DFT results

Calculations on the metal atom (of those within 4 Å) whose 1s level changes most at an O vacancy (charge +2) in amorphous In-Ga-Zn oxide (In:Ga:Zn = 1:3:6) with r²SCAN ΔSCF (remark: not checked against measurements; a learned potential made the glass; some sites aren't minima in HSE06; some sites include a lasting rearrangement of the glass) yield a 1σ of the Zn 2p CLS (N = 12 sites with Zn as that atom) of 0.43 eV.
Calculations on the nearest metal to an H on metal at interstitial H (charge -1) in amorphous Ga-Zn oxide (Ga:Zn = 1:2) with LAK ΔSCF on r²SCAN geometries (remark: not checked against measurements; a learned potential made the glass; some sites include a lasting rearrangement of the glass; most sites probably have a lower form) yield a 1σ of the Zn 2p CLS (N = 6 sites with Zn as that atom) of 0.36 eV.
Calculations on a metal with a share of the trapped electrons at interstitial H (charge -1; with two electrons trapped on metals) in amorphous oxide with a metal composition of In:Ga:Zn = 5:1:3 with r²SCAN ΔSCF (remark: not checked against measurements; a learned potential made the glass; most sites may ionize in a larger cell; most sites include a lasting rearrangement of the glass; most sites are probably less stable than at charge +1) yield a 1σ of the Zn 2p CLS (N = 5 sites with Zn as that atom) of 0.10 eV.
With HSE06 ΔSCF on r²SCAN geometries, we obtain for the metal atom (of those within 4 Å) whose 1s level changes most at an O vacancy (charge +2) in amorphous GaZnO_x (Ga/Zn = 1/5) (remark: not checked against measurements; a learned potential made the glass; some sites include a lasting rearrangement of the glass) a 1σ of the Zn 2p CLS (N = 7 sites with Zn as that atom) of 0.54 eV.
With LAK ΔSCF on r²SCAN geometries, we obtain for the nearest metal to an H on metal at interstitial H (charge -1) in amorphous In-Ga-Zn oxide (In:Ga:Zn = 4:1:1) (remark: not checked against measurements; a learned potential made the glass; some sites include a lasting rearrangement of the glass; most sites probably have a lower form) a 1σ of the Zn 2p CLS (N = 5 sites with Zn as that atom) of 0.11 eV.
Calculations on a random atom in InGaZnO4 quenched into the amorphous state at 270 K ps⁻¹ (no defects) with LAK ΔSCF on r²SCAN geometries (remark: not checked against measurements; a learned potential made the glass) yield a Zn 2p binding energy shift scatter (1σ, 16 sites) of 0.29 eV.
Calculations on the metal atom (of those within 4 Å) whose 1s level changes most at an O vacancy (charge +2) in amorphous In-Ga-Zn oxide (In:Ga:Zn = 2:1:3) with LAK ΔSCF on r²SCAN geometries (remark: not checked against measurements; a learned potential made the glass; some sites include a lasting rearrangement of the glass) yield a 1σ of the Zn 2p CLS (N = 4 sites with Zn as that atom) of 0.45 eV.
Calculations on the metal atom (of those within 4 Å) whose 1s level changes most at an O vacancy (charge +2) in amorphous InZnO_x (In/Zn = 1/2) with r²SCAN ΔSCF (remark: not checked against measurements; a learned potential made the glass; some sites include a lasting rearrangement of the glass) yield a 1σ of the Zn 2p CLS (N = 4 sites with Zn as that atom) of 0.24 eV.